DFT results

Formula & Space group & Theory & Calculated maximum gap around the Fermi energy [eV] \\
\hline
CoF2 & P42/mnm & PBEsol & 0.732 \\